DFT results

crystal, space group, case, theory, result
NbTaLi2O6, No. 148, "biaxial ε_∥ = -4.5%, (0001) plane", PBEsol, strain energy per atom 36.48 meV per atom; mean in-plane stress (negative in compression) -12.43 GPa
Ge5Si3, No. 156, uniaxial strain ε = -3.6% along [0001], r2SCAN, strain energy per atom 16.97 meV per atom; uniaxial tensile stress (negative in compression) -6.979 GPa
Ba2TiSnO6, P4/mmm, -1% biaxial strain in the (001) plane, CHGNet 0.3.0 (machine-learned potential), strain energy per atom 2.411 meV per atom; mean in-plane stress (negative in compression) -2.769 GPa
Al2GaN3, No. 71, "ε = +1.6% along [100], all other strain components zero", LDA, strain energy per atom 3.873 meV per atom; uniaxial tensile stress (negative in compression) 8.980 GPa
ZrTiBa2O6, No. 123, uniaxial strain ε = +2% along [100], PET-OMAD-S (machine-learned potential), strain energy per atom 4.135 meV per atom; uniaxial tensile stress (negative in compression) 4.849 GPa
BeZnSe2, P3m1, +1.5% shear strain between [0001] and [11-20], r2SCAN, strain energy per atom 0.472 meV per atom; shear stress component 0.499 GPa
Ru3SiGe4, No. 156, "biaxial ε_∥ = -1.5%, (0001) plane", PET-OMat-S (machine-learned potential), strain energy per atom 3.588 meV per atom; mean in-plane stress (negative in compression) -2.138 GPa
orthorhombic nickel germanide, -, "biaxial ε_∥ = +0.8%, (001) plane", PET-OMAD-S (machine-learned potential), strain energy per atom 1.120 meV per atom; mean in-plane stress (negative in compression) 1.688 GPa
MoW6, No. 148, "biaxial ε_∥ = +1.5%, (0001) plane", r2SCAN, strain energy per atom 12.12 meV per atom; mean in-plane stress (negative in compression) 8.136 GPa
FeMnB2, No. 11, "biaxial ε_∥ = +1%, (001) plane", MACE-MPA-0 (machine-learned potential), strain energy per atom 2.353 meV per atom; mean in-plane stress (negative in compression) 4.783 GPa
Ga2AlInN3P, No. 6, "biaxial ε_∥ = -2%, (001) plane", SevenNet-0 (machine-learned potential), strain energy per atom 6.054 meV per atom; mean in-plane stress (negative in compression) -3.341 GPa
zincblende zinc selenide, No. 216, "(110) plane strained biaxially by -2.25%, remaining dimensions unchanged", rSCAN, strain energy per atom 11.72 meV per atom; mean in-plane stress (negative in compression) -3.816 GPa